First-principles data

formula	symmetry	theory	remark	result
MoTaV2O8	Cm	GGA-PBE	doubtful: the cell and its end members may not have kept one structure	energy of mixing from MoV3O8 and MoTa3O8 in the Cm structure -39.55 meV/atom
CuPt-ordered GaInSb2	-	GGA-PBE	-	lattice constant a 4.546 Å; lattice constant c 22.31 Å; density 5.341 g/cm³; mean distance to the nearest neighbour 2.741 Å; shortest distance between two atoms 2.692 Å